Computed values

Crystal, Space group, Theory, Remark, ΔE (vs. P63/m phase) [meV atom⁻¹]
willemite-II Si3N4, I-43d, DFT (PBEsol), doubtful: it includes the strain energy of another functional's geometry, 66.10